[scalar-relativistic MP2] an isolated pair of neutral S and Os atoms, lowest electronic state found, relative to the separate atoms (remark: not checked against measurements): interaction energy (0.9 Å apart) = 201.3 eV
[PBEsol on r2SCAN geometries] Al substituted at the W position in non-crystalline W2N, mean over sites (remark: not checked against measurements; a learned potential made the glass; some hops end in hardly any well; some hops don't start from their lowest state; sites were chosen for an easy hop of the host's atom): barrier to hop into a neighbouring W vacancy = 0.78 eV, activation energy of the vacancy hop relative to W's own (barrier difference less binding) = -0.82 eV
[r2SCAN+rVV10] Hf(NEtMe)4 adsorbed on Ge(100)-(2×1), with one H on each dimer atom, coverage 0.39 per nm², intact: shortest nonbonded distance from adsorbate Hf to surface H = 3.33 Å
[RPBE//rev-vdW-DF2] reaction Ru(cyclo[C(CHCH3)CHCHCHCH])(dmpd)* → Ru(dmpd)* + cyclo[C(CHCH3)CHCHCHCH]* on Ru(10-11), dmpd: 2,4-dimethylpentadienyl (remark: this method puts whole depositions too far uphill; close to its periodic image, so may depend on the cell's size): reaction energy (each species adsorbed separately) = -1.15 eV
[r2SCAN + T-matrix and Boltzmann transport] ZnInGaO4 in R3m, vacancy on Ga's site, ordered model, charge -3, no free-carrier scattering, 1e20 defects/cm³, averaged over directions (remark: this method missed its lab check on dopants that give free carriers; the defect's scattering is probably a little low; the real, disordered material conducts heat much less well; probably a little high, from the phonon mesh; a lower structure may have been missed; this charge state may not be the stable one): reduction of the lattice thermal conductivity at 300 K = 31 %, added thermal resistivity at 300 K = 18 m K/kW
[rev-vdW-DF2] TiCp2 adsorbed on Al-terminated Al3Ti(110) (remark: this method missed its lab check; a bond is so stretched that an adsorbate may be little more than its pieces; some starts fell apart, so it may be short-lived): formation energy (against Ti(s), CH4(g) and H2(g)) = 9.58 eV
[r2SCAN] tetragonal PbTiO3 in No. 99, F at the O position (F_{O}), on the 1b site with 1 Ti neighbours at a mean 1.76 Å: Bader charge of the F atom (defect charge +1) = -0.78 e
[LAK on r2SCAN geometries] amorphous oxide of In and Ga in the atomic ratio 2:1, O atom (bonded to 2 In and 1 Ga at 1.84 to 2.24 Å), defect-free, quenched sample 1 (remark: such values missed their lab check; a learned potential made the glass): quadrupole coupling C_Q of ¹⁷O = 4.06 MHz
[rev-vdW-DF2] H-transfer step from adsorbed CHCHCHO to the Cu(111) surface, CHCHCHO* → CCHCHO* + H* (remark: this method missed its lab check): activation barrier from the adsorbed reactant = 0.99 eV
[ωB97M-V//PBE0-D3(BJ)] gas-phase reaction GaF3 + NH3 → GaF2(NH2) + HF (remark: not checked against measurements): reaction enthalpy at 298 K = 18.1 kJ/mol, Gibbs energy of reaction at 298 K and 1 bar = 17 kJ/mol, Gibbs energy of reaction at 500 K and 1 bar = 16 kJ/mol, Gibbs energy of reaction at 700 K and 1 bar = 14 kJ/mol
[ωB97M-V without VV10//ωB97X-D3(BJ)] gaseous W(NtBu), name: (tert-butylimido)tungsten (remark: not checked against measurements): mean static electronic polarizability = 20.0 Å³
[PBEsol ΔSCF on r2SCAN geometries] baddeleyite (ZrO2), Se at the O position (Se_{O}), charge 0, on the O site with 3 Zr at 2.05 to 2.16 Å, atom: O with 4 Zr at 2.08 to 2.28 Å, 4.4 Å from the defect (remark: such values missed their lab check): core-level O 1s binding-energy shift (relative to the same site in the perfect crystal) = 0.30 eV, core-level O 1s binding-energy shift (relative to the mean over O's sites in the perfect crystal) = 0.52 eV
[rev-vdW-DF2] the reaction CHNH* → CNH* + H* on Si-terminated C54-TiSi2(111) (remark: not checked against measurements; the surface itself rearranges): reaction energy (each species adsorbed separately) = 0.82 eV
[r2SCAN ΔSCF on r2SCAN+rVV10 geometries] adsorbate-free Mo(110), Ti atom (bonded to 4 Cl, and to 2 Mo of the surface) of intact adsorbed TiCl4, coverage 0.89 per nm² (remark: not checked against measurements; partly dissociated, with a bond stretched by over 18%; at best metastable, as a reacted form is lower; less sure for a transition metal in a compound): core-level Ti 2p3/2 binding-energy shift (relative to Ti bonded to 4 Cl in gaseous TiCl4, after adding the adsorbate-free surface's work function) = -6.18 eV, initial-state part of the Ti 2p3/2 shift (relative to Ti bonded to 4 Cl in gaseous TiCl4, after adding the adsorbate-free surface's work function) = -2.37 eV, final-state (screening) part of the Ti 2p3/2 shift (relative to Ti bonded to 4 Cl in gaseous TiCl4, after adding the adsorbate-free surface's work function) = -3.81 eV
[RPBE on r2SCAN geometries] WSi2 in No. 139, vacancy-mediated Co diffusion, on Si's site, paired with a vacancy of Si, rich limits set by the pure elements or spontaneous vacancies, ignoring other compounds (remark: the same calculation in r2SCAN missed its lab check; may not be converged with the cell's size; the lone guest isn't fully relaxed; diffusion in real samples may be far faster): activation energy of diffusion with equilibrium vacancies (W-rich) = 1.76 eV, activation energy of diffusion with equilibrium vacancies (Si-rich) = 2.22 eV
[PBE0-D3(BJ)/SMD//B3LYP-D4] the aqueous oxidation of the Si-Sn bond of SiF3-SnH3 (a cluster model of SiGeSn) by H2O2, 3 further explicit waters, etchant at 1 mol/L, multistep oxidation (remark: this method missed its lab check): Gibbs energy of the reactant complex relative to the separated reactants (25 °C) = 30.0 kJ/mol, Gibbs energy of the first transition state relative to the separated reactants (Si-O forms and H transfer, 25 °C) = 33.2 kJ/mol, Gibbs energy of the intermediate relative to the separated reactants (adduct, 25 °C) = 24.2 kJ/mol, Gibbs energy of the second transition state relative to the separated reactants (Sn-O forms, Si-Sn breaks, O-O breaks and H transfer, 25 °C) = 68.5 kJ/mol, Gibbs energy of the product complex relative to the separated reactants (25 °C) = -441.8 kJ/mol
[r2SCAN on r2SCAN+rVV10 geometries] β-Si3N4(0001) slab terminated by 6.0 NH2 and 6.0 NH per square nanometer of surface, Ti atom (bonded to 4 Br, and to N of the surface) of intact adsorbed TiBr4, coverage 0.67 per nm²: Bader charge of Ti (ground state) = 1.93 e
[LAK on r2SCAN geometries] amorphous oxide of Ga and Zn in the atomic ratio 1:1, O atom (bonded to 2 Ga and 1 Zn; 3.69 Å from the defect) at an O vacancy holding two H (charge +2; as one H on metal and a hydroxyl; the missing O was bonded to 2 Ga and 2 Zn; nearest metals Ga at 1.8 Å, Zn at 2.6 Å, Zn at 2.9 Å, Ga at 3.0 Å and Zn at 3.1 Å) (remark: such values missed their lab check; a learned potential made the glass): quadrupole coupling C_Q of ¹⁷O = 6.27 MHz
[DLPNO-CCSD(T)/CBS//B3LYP-D4 plus ωB97M-V/SMD solvation] the aqueous reaction H3PO4 + InCl2(SbH2)(H2O) → P(O)(OH)2(OInCl2(H2O)) + SbH3, undissociated molecules at 1 mol/L in pure water, no explicit solvent (remark: checked against only a few measurements): Gibbs energy of reaction at 25 °C = 24.3 kJ/mol
[r2SCAN] monoclinic ZrO2 (P21/c) alloyed with C at 12.5% of the metal sites, stress-free, one quasi-random Zr28C4O64 cell: mean static permittivity (at fixed strain) = 17.2, lowest principal static permittivity (at fixed strain) = 16.1, middle principal static permittivity (at fixed strain) = 16.9, highest principal static permittivity (at fixed strain) = 18.5
[r2SCAN ΔSCF on HSE06 geometries] 4H-SiC substrate with its polar faces covered by nitrided SiO2, Si atom (bonded to 1 N at 1.76 Å and 3 C at 1.87 to 1.91 Å; 0.7 Å into the 4H-SiC from the interface at the Si face (0001) of 4H-SiC) in a stack (remark: atoms' shifts narrowly missed their lab check; one small model of the interface; the frozen core made Si's shifts 12% too large in test molecules): core-level Si 2p binding-energy shift (relative to the mean line inside the 4H-SiC) = 0.36 eV
[r2SCAN + transition-state theory with r2SCAN vibrations] extra Ir atom adsorbed on the terminating Ir/Si layer of MnP-type IrSi(010), ideal cut (remark: this method missed its lab check on pure metals' adatoms; the perfect crystal would probably distort at 0 K; may include the magnetism of the slab's underside; uses lower magnetic states in which it wasn't relaxed; this ideal face wouldn't be stable in equilibrium; the crystal distorts easily, so it may depend on the cell): log10 of the defect's own diffusion coefficient in cm²/s at 300 °C (along [100]) = -13.7
[PBEsol ΔSCF on r2SCAN+rVV10 geometries] (100) surface of Si0.5Ge0.5 with each dimer capped by OH at silicon and H at germanium, the groups alternating sides along the row, O atom (in ClMoO2; bonded to Mo; accepting an H bond from O; one of 2 alike) of the adsorbed product of the step O-H* + MoO2Cl2 → O-MoO2Cl* + HCl, coverage 0.82 per nm² (remark: not checked against measurements; one random arrangement of the alloy; the product may have lower forms; less sure, as electrons probably drifted into a level that the hole pulls down): core-level O 1s binding-energy shift (relative to O bonded to Mo in gaseous MoO2Cl2) = -2.88 eV
[B2GP-PLYP-D3(BJ)//ωB97X-D3(BJ)] gas-phase dissociative ionization e⁻ + Al(iPr)Cl → Al(iPr)⁺ + Cl + 2 e⁻ (remark: not checked against measurements): thermochemical threshold energy at 0 K = 10.82 eV
[r2SCAN+rVV10] wz-GaN:Mg,Ta with 4.17% Mg and 2.08% Ta as percentages of all cation sites, stress-free, one quasi-random Ga45Mg2TaN48 cell, single domain (remark: not checked against measurements): elastic constant C11 = 349 GPa, elastic constant C12 = 135 GPa, elastic constant C13 = 100 GPa, elastic constant C33 = 377 GPa, elastic constant C44 = 92 GPa
[r2SCAN] polar orthorhombic (Pca21) ZrO2 with Ca on 3.12% of the cation sites and compensating vacancies on 1.56% of the O sites, clamped to the polar phase's (001) plane at -2% biaxial strain, in its own lowest orientation, one quasi-random Zr31CaO63 cell (remark: not checked against measurements): energy relative to the polar Pca21 film = -23.4 meV per formula unit
[LAK on r2SCAN geometries] amorphous Ga-Zn oxide (Ga:Zn = 1:5), O atom (bonded to 1 Ga and 3 Zn at 1.86 to 2.19 Å), defect-free, quenched sample 1 (remark: such values missed their lab check; a learned potential made the glass): quadrupole coupling C_Q of ¹⁷O = -2.04 MHz
[ωB97M-V/SMD//B3LYP-D4 with no outer waters] reaction of [VO2(H2O)4]⁺ with C2H5NO2 in water to give [VO(C2H5NO2)(OH)2(H2O)2]⁺ and H2O, ligand, in any protonation state: glycinate (remark: not checked against measurements, and ωB97M-V/SMD's mean absolute error on binding constants is 8.1 log units): log10 of the equilibrium constant at 25 °C = 5.4, standard Gibbs energy of reaction at 25 °C = -30.5 kJ/mol
[transition-state theory on r2SCAN+rVV10] clean cobalt (0001) surface, reaction Ru(tmm)(CO)3 → C7H5O3Ru* + H* (by C-H scission; Ru(tmm)(CO)3 = tricarbonyl(trimethylenemethane)ruthenium) at a full inhibitor layer of 3-hexyne (bound by hexyne → C6H9* + ½ H2; 3.4 per nm²), 1.47 nm² cell, gas at 10 Pa (remark: not checked against measurements; assumes that the H is carried off; from a constrained structure, not a true saddle; the top may be a constrained point on the way into the layer; with estimated vibrations): log10 of the net rate per site in s⁻¹, ignoring competing reactions (150 °C) = -24.4, log10 of the net rate per site in s⁻¹, ignoring competing reactions (250 °C) = -20.2, log10 of the net rate per site in s⁻¹, ignoring competing reactions (350 °C) = -17.3
[LAK on r2SCAN geometries] amorphous In-Ga-Zn oxide (In:Ga:Zn = 4:2:3), O atom (bonded to 3 In and 1 Zn; 2.76 Å from the defect) at interstitial H (charge -1; as H on metal; nearest metals Zn at 1.7 Å, Zn at 1.8 Å, In at 2.4 Å, In at 3.2 Å and Ga at 3.2 Å) (remark: such values missed their lab check; a learned potential made the glass; usually not the lowest form at this charge; includes a lasting rearrangement of the glass): quadrupole coupling C_Q of ¹⁷O = 1.94 MHz
[CCSD(T)//ωB97X-D3(BJ)] the gas-phase dissociation ReO2Me → Re(O)Me + O (remark: not checked against measurements; some of this molecule's thresholds have a large triples correction): bond dissociation energy at 0 K = 6.90 eV
[LC-ωPBE-D3(BJ)/SMD//B3LYP-D4] Ga–As bond cleavage in Ga(OH)2(H2O)-AsH2 (a cluster model of GaAs) by HCl in aqueous solution, 3 further explicit waters, etchant at 1 mol/L, its parts already together, direct path with no adduct (remark: this method missed its lab check; includes the metal's uptake of water; the metal may hold too few waters): Gibbs energy of the reactant complex relative to the separated reactants (25 °C) = -24.6 kJ/mol, Gibbs energy of the first transition state relative to the separated reactants (H transfer, 25 °C) = 24.5 kJ/mol, Gibbs energy of the intermediate relative to the separated reactants (with the bond whole and no new group other than water on the metal, 25 °C) = -8.9 kJ/mol, Gibbs energy of the second transition state relative to the separated reactants (Ga-Cl forms and Ga-As breaks, 25 °C) = -1.3 kJ/mol, Gibbs energy of the product complex relative to the separated reactants (25 °C) = -42.5 kJ/mol